{"formula": "(100) surface of TiN, initially bare, where 1.4 N per nm² are each replaced by 2 O", "case": "recoil ejection of TiO2 from the surface, outward-normal kick to the whole TiO2 group incl. shared ligands, 4 Ti-N and 4 O-Ti bonds to the surface, Ti 1.65 Å below the highest atom, 0.71 nm² cell, 0 K", "xc": "r2SCAN molecular dynamics", "remark": "not checked against measurements", "outward translational energy of desorbed TiO2 (estimated, 13.15 eV recoil) [eV]": 0.91, "outward translational energy of desorbed TiO2 (estimated, 16.79 eV recoil) [eV]": 4.80}